DFT results

crystal  space group  functional  result
Ba2Pd(OH)6  P21/c  r2SCAN  avg. Bader vol. (Ba) 23.7 Å3; avg. Bader vol. (Pd) 17.1 Å3; avg. Bader vol. (O) 15.2 Å3; avg. Bader vol. (H) 1.9 Å3
CePd2Al3  P6/mmm  r2SCAN  imaginary part of the interband dielectric function at 0.5 eV 61; imaginary part of the interband dielectric function at 0.75 eV 29; imaginary part of the interband dielectric function at 1 eV 28; imaginary part of the interband dielectric function at 1.25 eV 20; imaginary part of the interband dielectric function at 1.5 eV 17; imaginary part of the interband dielectric function at 2 eV 11